1. NaCdCl₃ (space group #221): GGA-PBEsol isotropic shear modulus μ (Hill approximation) 12.28 GPa, aggregate Young's modulus Y (VRH) 33.04 GPa, second-order elastic constant C11 66.39 GPa, second-order elastic constant C12 20.35 GPa, second-order elastic constant C44 7.84 GPa
2. LiScRhP (space group #216): r²SCAN50 atomic volume 13 Å³ per atom
3. SrPdTe (space group #109): N12 (remark: doubtful: the gap is so narrow that the bands may be crossed or inverted) calculated minimum vertical band gap 0.270 eV
4. M-type LuTaO4 (space group C2/c): r²SCAN lowest zone-center optical phonon frequency (negative if imaginary) 103.0 cm-1, directionally averaged lattice thermal conductivity κ_L at 300 K 5.606 W m-1 K-1, isotopically pure lattice thermal conductivity κ_pure at 300 K, averaged over x, y and z 5.608 W m-1 K-1
5. TaRu₅Al₄ (space group #123): PET-OMat-S (machine-learned potential) second-order elastic constant C44 105.0 GPa, ν (Hill average) 0.280, v_L (polycrystal) 6.060 km s⁻¹, S-wave velocity of the polycrystalline material 3.352 km s⁻¹, Θ_D (elastic) 460.0 K
6. TaWMoN3 (space group R3): MS-PBEl (remark: doubtful: it includes the strain energy of another functional's geometry) ΔH_f -0.4 eV/atom
7. Ca₂TaO₃ (space group #12): HSEsol atomic volume 12 Å³ per atom
8. Cs₂FeCdC₆N₆ (space group #225), under 4 GPa: r²SCAN calculated minimum vertical band gap 5.024 eV
9. RhPt₅ (space group #12), uniaxial strain ε = +2.4% along [100]: r²SCAN (remark: without LO-TO splitting) highest Γ-point phonon frequency 202 cm-1
10. Hf2CTe (space group R-3m): r²SCAN mass per unit volume 11.57 g/cm3, average distance from each atom to its closest neighbor 2.491 Å, a-axis length 3.531 Å, unit-cell edge length c 19.80 Å, average distance from the Te site to its 6 nearest neighbors 2.980 Å
11. Zr₄Ta₄Al₃Ga (space group #38): r²SCAN atomic volume 19 Å³ per atom
12. CuPt-ordered Ga₂AsSb (space group #160), +3% biaxial strain parallel to (0001), zero out-of-plane strain: r²SCAN density of states N(E) averaged over approximately E_F ± 0.2 eV 0.025 states/eV per atom, strain energy 20.18 meV/atom, average in-plane stress (σ_xx + σ_yy)/2 (tensile > 0) 3.883 GPa